We ran r2SCAN + a Boltzmann size-effect model on Ga2InAu2 (P6_3/mmc) ((10-11) surface orientation, in-plane transport direction orthogonal to [-12-10], no grain boundaries, purely diffuse surface scattering) (remark: not checked against measurements; its bulk resistivity comes from a calculation that missed its lab check) and found that its electrical resistivity at T = 295 K for a square cross-section interconnect line with 5 nm width is 72.4 μΩ-cm, its electrical resistivity at T = 295 K for a square cross-section interconnect line with 10 nm width is 45.7 μΩ-cm and its electrical resistivity at T = 295 K for a square cross-section interconnect line with 20 nm width is 32.2 μΩ-cm.